Calculated properties

Crystal & Case & Functional & Remark & Si-29 contact hyperfine constant [MHz] & Anisotropic ²⁹Si hyperfine constant b (A∥ = a + 2b) [MHz] \\
\hline
c-Si & point defect Fe(Si), charge +1, spin 3/2, about Cs symmetry, nucleus: Si with 4 Si at 2.35 to 2.38 Å, 3.92 Å from the atom with the most spin & r2SCAN on HSE06 geometries & not fully relaxed; another electronic state than HSE06's; may be spin-contaminated; sensitive to the k-mesh; the isotropic part lacks core polarization & -6.26 & -1.23 \\
4H-SiC & point defect Ga(Si), 4H polytype, charge 0, spin 1/2, on the hexagonal site of Si, about C1 symmetry, nucleus: Si with 4 C at 1.87 to 1.90 Å, 4.86 Å from the atom with the most spin & DD-PBE0 on HSE06 geometries & rough, as it's sensitive to the k-mesh; the isotropic part lacks core polarization & 12.9 & -2.53 \\